Simulation summary

According to DFT-PBEsol, BaAl₂TiO₆ (P2₁/m, No. 11) has a me* of 0.99 mₑ.
At the rev-vdW-DF2 level, litharge (PbO) shows a me* of 0.33 mₑ.
According to DFT-PBEsol, Ba₂TiSnO₆ (Amm2, No. 38) (uniaxial strain ∥ [100]: +2.4%) has a me* of 0.36 mₑ.
According to DFT-r2SCAN, cubic ScPb₂TaO₆ (Fm3̄m, No. 225) has a me* of 0.29 mₑ.
According to DFT-PBEsol, Cs2PbGeI6 (Fm-3m) (+2% biaxial strain in the (001) plane) has a me* of 0.13 mₑ.
At the DFT-PBEsol level, GeSi₅N₈ (Pm, No. 6) shows a me* of 0.50 mₑ.
According to DFT-PBEsol, MgZn₂O₃ (Cc, No. 9) (uniaxial strain ∥ [001]: -4.5%) has a me* of 0.24 mₑ.
At the rev-vdW-DF2 level, WMo₃O₁₂ (Pm, No. 6) ((001) biaxial strain, ε = -0.5%) shows a me* of 0.83 mₑ.
According to DFT-PBE, rutile GeO2 (P42/mnm) (at 4.5 GPa) has a me* of 0.22 mₑ.
According to TPSS, Sr₂ZrTiO₆ (Amm2, No. 38) (remark: doubtful) has a me* of 0.62 mₑ.
According to DFT-r2SCAN, SnSi4Ge5 (I-4) (remark: doubtful) has a me* of 0.26 mₑ.
According to DFT (LDA), Rb₃Sb (Fm3̄m, No. 225) (at 2 gigapascals) has a me* of 0.14 mₑ.
At the PBE+D3(BJ) level, Cd3ZnSe4 (P3m1) (-2.25% biaxial strain in the (0001) plane, other dimensions held) shows a me* of 0.08 mₑ.
At the PW91 level, Sr₂CP₂Cl₂ (C2/m, No. 12) ((001) biaxial strain, ε = -3%) shows a me* of 2.24 mₑ.
At the PBEsol+D3(BJ) level, InAlPSb (P-4m2) (remark: doubtful: the gap is so narrow that the bands may be inverted) shows a me* of 0.06 mₑ.
At the DFT-PBE level, SnSi₇ (Amm2, No. 38) (remark: doubtful: the gap is so narrow that the bands may be inverted) shows a me* of 0.28 mₑ.
At the LAK level, ScInN2 (P4/mmm) (-1% uniaxial strain along [110]) shows a me* of 0.15 mₑ.
At the DFT-PBE level, a 2D sheet of MnI₂ (keeping the CrI₂ lattice) shows a me* of 0.84 mₑ.
At the PBE+D3(BJ) level, cristobalite-type BPO₄ (I4̄, No. 82) (uniaxial strain ∥ [100]: +1%) shows a me* of 1.46 mₑ.
According to WC, CdAlS₂Cl (P2/m, No. 10) (keeping the CdScS₂Cl lattice) has a me* of 0.18 mₑ.
At the DFT-PBE level, Ba3PbSn4O12 (Pmm2) shows a me* of 0.34 mₑ.
At the DFT (LDA) level, Cu₂InAlO₄ (P3̄m1, No. 164) shows a me* of 0.51 mₑ.
At the GLLB-SC level, Ge₄SSe₃ (Pm, No. 6) ((001) biaxial strain, ε = +2%) (remark: doubtful) shows a me* of 0.28 mₑ.
According to optB88-vdW, W3MoS2Se6 (Pm) (remark: doubtful) has a me* of 0.60 mₑ.
At the DFT-PBEsol level, monoclinic GaAlO₃ shows a me* of 0.31 mₑ.
At the DFT-PBEsol level, NaSbF₆ (Fm3̄m, No. 225) shows a me* of 0.91 mₑ.
According to GFN1-xTB (tight binding), a 2D sheet of WSeS (uniaxial strain εxx = +1.5%, x ∥ shortest lattice vector) has a me* of 0.42 mₑ.
According to DFT-PBE, Pb₂HfSnO₆ (P4/mmm, No. 123) has a me* of 0.30 mₑ.
At the DFT-PBE level, Li7Au2N3 (R-3m) (remark: doubtful: the gap is so narrow that the bands may be inverted) shows a me* of 0.18 mₑ.
At the WC level, a sheet of Bi2S3 (+2% biaxial strain in its plane) shows a me* of 0.15 mₑ.
According to DFT-r2SCAN, W₃MoS₈ (Imm2, No. 44) ((010) biaxial strain, ε = -2%) (remark: doubtful) has a me* of 0.47 mₑ.
At the vdW-DF2 level, MgCd₄ZnS₆ (P3m1, No. 156) (+2.4% biaxial (101̄0) strain at constant perpendicular cell length) shows a me* of 0.15 mₑ.